DFT results

DFT-PBEsol run on triclinic Ga₂Au₃Y (P1̄, No. 2), neutral Ga vacancy (next to 5 Au), relative to the pure elements, supercell of 24 atoms finished: defect formation energy = 1.31 eV
DFT-PBEsol run on TaCo7 (Fm-3m), Hf substituting for Ta, 1 in 4 finished: density of states within about 0.4 eV of the Fermi level = 1.203 states/eV per atom, spin polarisation near the Fermi level = -42.35 %, net spin moment of the cell = 34.43 μB, largest spin moment on one atom = 1.785 μB
DFT (r2SCAN) run on Sc2VRh5B2 (P4/mbm), neutral Rh-on-V antisite, 40-atom cell, from the pure elements finished: defect formation energy = 1.25 eV
PET-OMat-S (machine-learned potential) run on K2NiF4-type Ca₂SiO₄, Pd dopant on a Si site, 1 in every 5 substituted finished: substitution energy = 7.83 eV
HISS run on (112̄0) rhombohedral Ra₂AsI surface (R3̄m, No. 166), 4.9 Å thick film finished: electron affinity = 1.76 eV
DFT (r2SCAN) run on tetragonal Cu₂MoTi₅ (I4/mmm, No. 139), neutral Ti antisite on the Mo site, 32-atom supercell (remark: doubtful: the result may have an error that comes from the set-up or the analysis) finished: mean outward shift of the defect site's first shell of neighbours = 0.033 Å
r²SCAN+rVV10 run on hexagonal W₃Ta₂C₅ (P6̄m2, No. 187) finished: density of states within about 0.4 eV of the Fermi level = 0.398 states/eV per atom
DFT (r2SCAN) run on La2NiCuGe2 (P-6m2), (11-20) surface, 6.2 Å film finished: work function = 3.50 eV
DFT (r2SCAN) run on rhombohedral ZrHfCS (R3m, No. 160), neutral Hf vacancy, 28-atom supercell finished: mean outward shift of the defect site's first shell of neighbours = 0.130 Å, largest shift of a host atom = 0.132 Å
rev-vdW-DF2 run on (010) orthorhombic Al₂IrHf surface (Cmcm, No. 63), 19.1 Å thick film finished: density of states within about 0.2 eV of the Fermi level = 0.346 states/eV per atom
r²SCAN+SOC run on rhombohedral Y₄SeS₂ (R3̄m, No. 166), P dopant on a S site, 1 in every 8 substituted finished: density of states within about 0.4 eV of the Fermi level = 0.540 states/eV per atom
AM05 run on (100) orthorhombic SnCu₂S₃ surface (Cmc2₁, No. 36), 11.4 Å thick film finished: electron affinity = 4.48 eV
DFT-PBEsol run on orthorhombic SnAu₂Ba₂ (Immm, No. 71) (remark: without LO-TO splitting) finished: top optical phonon = 108 cm-1
DFT (r2SCAN) run on (0001) hexagonal Zn₃YMg₃ surface (P6₃/m, No. 176), 6.8 Å thick film finished: surface energy = 1.03 J/m2
DFT (r2SCAN) run on (100) orthorhombic InNiMg surface (Pnma, No. 62), 8.5 Å thick film finished: work function = 4.18 eV
DFT (r2SCAN) run on V4Cr2Mn3 (P-3m1), (10-10) surface, 13.9 Å film finished: work function = 4.15 eV
DFT-PBEsol run on triclinic ScK₃H₅F (P1, No. 1) (remark: doubtful) finished: hole mass (harmonic mean over directions) = 2.937 m_e
SOGGA run on orthorhombic Ni₃V (Pmmn, No. 59) finished: density of states within about 0.2 eV of the Fermi level = 0.827 states/eV per atom
rev-vdW-DF2 run on PtPd3Te4Se4 (Cm) finished: energy of formation = -0.31 eV/atom
PBEsol+DMFT run on Co8Pd (I4/mmm) finished: largest lasting moment of a d shell in the paramagnet = 0.992 μB, largest instantaneous moment of a d shell = 1.689 μB
DFT-PBEsol run on (010) monoclinic KAs₂ surface (C2/m, No. 12), 10.9 Å thick film finished: electron affinity = 3.19 eV
DFT-PBEsol run on BaHf2O5 (C2/m), Pb substituting for Ba (12-fold site), 1 in 6 finished: substitution energy = 4.34 eV
MS-B86bl run on Sb2AsS2 (C2/m), Pt substituting for Sb (3-fold site), 1 in 12 (remark: doubtful: it includes the strain energy of another functional's geometry) finished: substitution energy = 0.89 eV
hybrid DFT (HSE06) run on CaTi2O4-type Fe₃O₄, P dopant on an O site (site 2 of 3), 1 in every 24 substituted (remark: doubtful: the cell isn't fully relaxed) finished: density of states within about 0.4 eV of the Fermi level = 0.003 states/eV per atom, net spin moment of the cell = 7 μB, largest spin moment on one atom = 4.119 μB